DFT results

When a Ga atom (bonded to 4 O; 3.05 Å from the defect) at interstitial H (charge +1; as a hydroxyl; nearest metals In at 2.7 Å, In at 2.8 Å, Zn at 2.8 Å, Zn at 2.8 Å and Ga at 3.1 Å) in a-InGaZnO (In:Ga:Zn = 2:1:3) is calculated with r²SCAN (remark: not checked against measurements; a learned potential made the glass; includes a lasting rearrangement of the glass; without the cell's charged background, about 0.2 eV higher per unit of positive charge; with the core hole its sign may differ), the initial-state contribution to the Ga 1s binding energy shift from the average over Ga atoms in the defect-free film is 0.24 eV and the Ga 1s binding energy shift without final-state effects, relative to the same atom in the absence of the defect is 0.10 eV. We ran r²SCAN+rVV10 on Hf0.5Zr0.5O2 (polar orthorhombic Pca2₁) doped with Y on 12.5% of the cation sublattice and charge-balanced by vacancies on 3.12% of O sites (epitaxial constraint: polar phase (001), biaxial strain -2%, orientation of lowest energy for this phase, 1 SQS, Hf14Zr14Y4O62) and found that its effective CN of Y is 6.8, its mean bond length of yttrium atoms is 2.283 Å, its effective CN of Hf is 6.5, its mean bond length of hafnium atoms is 2.116 Å, its effective CN of Zr is 6.5 and its mean bond length of zirconium atoms is 2.136 Å. When a Ga atom (bonded to 5 O at 1.86 to 2.04 Å) in a-InGaZnO (In:Ga:Zn = 1:2:1) (defect-free quenched configuration #8) is calculated with r²SCAN (remark: such values missed their lab check; a learned potential made the glass), the ⁷¹Ga C_Q is 9.2 MHz and the ηQ is 0.69. We ran HSE06 on r²SCAN geometries on As-site Se in the core of the 30° As-core Shockley partial in cubic gallium arsenide (GaAs) (F-43m, cubic) (Burgers vector 1/6⟨112⟩, line along ⟨110⟩, glide plane (111), core structure: glide set, with its core atoms paired along the line, one defect per 16.0 Å of line) (remark: the same calculation in r2SCAN missed its lab check in Si; includes the potential of a charged line, which depends on the cell) and found that its Eb to the dislocation (Eb > 0 attractive), EF − E_VBM = 0.12 eV is -0.03 eV and its Eb to the dislocation (Eb > 0 attractive), EF − E_VBM = 0.93 eV is 1.08 eV. When an O atom (bonded to 4 Zn; 3.70 Å from the defect) at an O vacancy holding two H (charge +2; as one H on metal and a hydroxyl; the missing O was bonded to 2 Ga and 1 Zn; nearest metals Ga at 1.7 Å, Zn at 2.0 Å, Ga at 2.9 Å, Zn at 3.0 Å and Ga at 3.3 Å) in amorphous Ga-Zn oxide (Ga:Zn = 1:5) is calculated with HSE06 on r²SCAN geometries (remark: such values missed their lab check; a learned potential made the glass; the sign means little, as η is near 1), the ¹⁷O quadrupolar coupling constant C_Q is -3.76 MHz. When CHNHC(a) → CHNC(a) + H(a) on CoSi2(110)-Co/Si is calculated with optB88-vdW//rev-vdW-DF2 (remark: not checked against measurements), the reaction energy with each species adsorbed separately is 0.35 eV. When a vacancy of Ti in tetragonal SrTiO3 (I4/mcm) (net spin 1 μB at charge -1 and 0 μB at charge -2, in a metastable form at charge -1) is calculated with DD-r²SCAN (remark: one charge is never the lowest (negative U); depends on the cell's size; may include a distortion of the host itself; such values missed their lab check), the vertical photoluminescence energy for electron capture at charge -1 is 1.30 eV and the vertical photoionisation energy for hole release from charge state -1 is 2.45 eV. When a Ca–W defect pair (Ca_Hf–W_Hf) in monoclinic hafnium oxide (P2_1/c, monoclinic) (charge -1, spin 1/2, about C1 symmetry, nucleus: W with 7 O at 1.90 to 2.22 Å, part of the defect and with the most spin) is calculated with DD-PBE0 on HSE06 geometries (remark: transition-metal guests' couplings missed their lab check; the orbital term is left out, and may be large; the isotropic part lacks core polarization), the ¹⁸³W anisotropic HFCC (A∥ − A_iso)/2 is 36.0 MHz. When an O atom (bonded to 1 In, 1 Ga and 2 Zn; 2.81 Å from the defect) at an O vacancy holding one H (charge -1; as H on metal; the missing O was bonded to 2 In and 1 Zn; nearest metals In at 1.8 Å, In at 1.9 Å, Zn at 2.2 Å, Ga at 3.3 Å and Zn at 3.5 Å) in a-InGaZnO4 cooled at a rate of 3 × 10¹² K/s is calculated with r²SCAN (remark: such values missed their lab check; a learned potential made the glass; it may ionize in a larger cell; metals trap two of the electrons, and in HSE06 such forms are almost never as stable as charge +1), the ¹⁷O quadrupolar coupling constant C_Q is 2.61 MHz and the ηQ is 0.74. When diffusion of the Si self-interstitial along the coincidence interface of B20 CoSi(001) with Ti-terminated TiN(111) (coincidence-site match of 6:15 surface cells, θ = 0°, TiN strain 1.5%, -2.4%) is calculated with r²SCAN (remark: this method missed its lab check; an idealized interface; the host has moments that may be an artifact; not relaxed in its magnetic state; the defect's lowest form includes an antisite, and might come apart; r2SCAN probably overstates its magnetism; the interface was relaxed in a higher electronic state), the migration barrier along the easiest direction, referenced to bulk is 1.15 eV. We ran HSE on a •As≡Ga2Al dangling bond with an added H, near the Al2O3/GaAs(001) interface with As termination (1.0 Å from interface 2 on the GaAs side, bottom As-terminated GaAs(001) surface in contact with Al2O3) (remark: one site in one model; this method missed its lab check) and found that its Fermi-contact term A_iso for As-75, atom of highest spin density, q = +1 is 820.9 MHz. We ran GGA-PBEsol on the band of the antisymmetric Si-N stretch of N bonded to Hf and three Si (the higher in wavenumber of 2 such; 2 modes per cell) at the reacting site after the step N-H* + HfCl4 → N-HfCl3* + HCl on amorphous Si3N4 with 4.3 NH2/nm² and 4.3 NH/nm² (A_cell = 1.2 nm²) (remark: not checked against measurements; one small patch, and a learned potential made the glass; the product may have lower forms; rough, from few k-points) and found that its integrated IR absorption intensity per cell, summed over both in-plane polarisations is 720 km/mol. We ran HSE on an O–S defect pair (O_N–S_N) in cubic boron nitride (BN) (F-43m, cubic) (charge +1, spin 1/2, about Cs symmetry, nucleus: S with 4 B at 1.70 to 1.79 Å, part of the defect, 1.7 Å from the atom with the most spin) (remark: this charge is never the stable one; the isotropic part lacks core polarization) and found that its isotropic component of the sulfur-33 hyperfine interaction is -14.3 MHz and its anisotropic ³³S hyperfine parameter b (A∥ = a + 2b) is -0.76 MHz. When decohesion at a (0001) layer of interstitial hydrogen atoms in hexagonal ruthenium (Ru) (P6_3/mmc, hexagonal) (7.9 H atoms/nm² (1 per 2 primitive surface cells), charge-neutral supercell, cleaved between atomic layers 2.13 Å apart) is calculated with r²SCAN (remark: not checked against measurements), the relaxed work of separation W_sep (both surfaces combined) is 4.49 J/m². When RhCl(PF3)2 on Rh(211) with 11.2 preadsorbed B atoms per nm² (lateral cell area: 1.78 nm²) is calculated with rev-vdW-DF2 (remark: the surface itself rearranges; a bond is so stretched that an adsorbate may be little more than its pieces; it may split as it lands), the d_min(Rh–B), adsorbate Rh to surface B is 2.03 Å, the shortest Rh_ads–Rh_surf distance is 2.69 Å, the d_min(Cl–Rh), adsorbate Cl to surface Rh is 2.47 Å, the d_min(P–Rh), adsorbate P to surface Rh is 2.20 Å, the d_Rh–Cl of the adsorbed species is 2.48 Å and the d_Rh–P of the adsorbed species is 2.17 Å. When interstitial O near the interface of SiO2 on Si(111) (0.7 Å into the Si from interface 1, bonded to 2 Si at charge 0, bonded to 2 Si at charge -2, Fermi level at the VBM of Si, against O2 molecules) is calculated with HSE (remark: one site in one model; not checked against measurements), the formation energy for a defect charge of 0 is -3.45 eV. When a Fe substitutional on Ga in tetragonal ordered Ga0.5Al0.5Sb (P-4m2, tetragonal) (atomically ordered alloy, each species in equilibrium with its pure elemental phase) is calculated with HSE (remark: a hybrid suits this metal reservoir poorly; not checked against measurements), the formation energy with the Fermi level at midgap is 0.98 eV, the favored charge state for the Fermi level at the gap center is -1 e, the ΔEf(q = 0) with the Fermi energy at the VBM is 1.42 eV and the ΔEf(q = -1) with the Fermi energy at the VBM is 1.52 eV. We ran HISS on self-trapped holes (a peroxide at charge +2) in amorphous Ga-Zn oxide (Ga:Zn = 1:1) (on atoms within a few Å of an O site at the top of the valence band, originally bonded to Ga at 1.99 Å, Zn at 2.00 Å, Zn at 2.04 Å, Ga at 2.05 Å) (remark: a learned potential made the glass; not checked against measurements, and a related check on crystals missed; one site in one model) and found that its trap depth Ec − Et (2+/0) is 2.57 eV and its trap level Et − Ev (2+/0) is 1.19 eV. We ran rev-vdW-DF2 on the reaction Ti(CH3CH(CH3)O)3* → Ti(CH3CH(CH3)O)2* + CH3CH(CH3)O* on Si/Ti-terminated C54-TiSi2(131) (axes a < b < c) (remark: the barrier may be too low, as DFT didn't follow the whole path) and found that its dTS(Ti-O), breaking bond is 2.70 Å, its magnitude of the imaginary frequency at the transition state in the rigid-slab approximation is 60 cm-1, its net Bader charge of the adsorbate at the transition state is -0.14 e and its change in forward activation energy on including zero-point energy is -0.01 eV. When aqueous-phase scission of the silicon–nitrogen bond in Si(CH2SiH3)(OH)2-NHSiH3 (a molecular model for SiCN) by the H2F3⁻ ion (associative attack at 1 molar etchant, with 3 more water molecules included explicitly) is calculated with LC-ωPBE-D3(BJ)/SMD//B3LYP-D4 (remark: this method missed its lab check; in ωB97M-V/SMD it lies below a neighboring minimum, so is no barrier from that side), the Gibbs free energy of TS2 (Si–N bond cleavage) relative to the separated reactants at 25 °C is 7.3 kJ mol⁻¹. When Hf0.75Zr0.25O2 (polar orthorhombic Pca2₁) doped with Mg on 3.12% of the cation sublattice and charge-balanced by vacancies on 1.56% of O sites (relaxed lattice parameters and positions (zero stress), one Hf23Zr8MgO63 SQS, no configurational averaging) is calculated with r²SCAN+rVV10, the effective CN of O is 3.4 and the mean bond length of oxygen atoms is 2.130 Å. We ran PBE0-D3(BJ)//ωB97X-D3(BJ) on the gas-phase addition MoOCl4 + SiH3N(CH3)2 → Mo(N(CH3)2)(SiH3O)Cl4 (remark: not checked against measurements) and found that its ΔH‡ (298 K, singlet path, vs. separated reactants) is 65.4 kJ mol⁻¹. When the reaction Co(acac)2(g) + 1/2 chd(g) → Co(s) + 9/2 C2H4(g) + 4 CO(g) (acac: acetylacetonate, chd: 1,3-cyclohexadiene) is calculated with rev-vdW-DF2 (remark: this method missed its lab check, putting depositions too far uphill), the ZPE-uncorrected reaction energy (electronic energies only) is 6.94 eV, the thermodynamic driving force as ΔG of reaction at 200 °C, each gas at 1 bar is 0.92 eV, the thermodynamic driving force as ΔG of reaction at 300 °C, each gas at 1 bar is -0.21 eV and the thermodynamic driving force as ΔG of reaction at 400 °C, each gas at 1 bar is -1.33 eV. We ran HSE on a Ca–Ga defect pair (Ca_Al–Ga_Al) in alpha-alumina (R-3c, rhombohedral) (charge 0, spin 1/2, about C1 symmetry, nucleus: Al with 6 O at 1.84 to 1.95 Å, 1.95 Å from the atom with the most spin) (remark: the isotropic part lacks core polarization) and found that its isotropic hyperfine parameter a for ²⁷Al is -11.7 MHz and its axial part b of the aluminum-27 hyperfine interaction (A∥ = A_iso + 2b) is 2.19 MHz.